CaLa2Zn (Immm), (001) surface, 12.3 Å film
functional: hybrid DFT (HSE06)
work function φ: 2.52 eV

gallium antimonide-I, substitutional Zr on the Ga site, site fraction 1/16
functional: r2SCAN+D3(BJ)
net spin magnetisation per cell: 0.999 μB
maximum site-projected spin moment: 0.540 μB